First-principles data

We ran HISS on interstitial F in amorphous InGaZnO4 (cooled at 3 K/ps) (Fermi level at the conduction band minimum, against ½F2) (remark: a learned potential made the glass; not checked against measurements) and found that its root-mean-square deviation of the formation energy from its site average, charge -1 is 0.24 eV.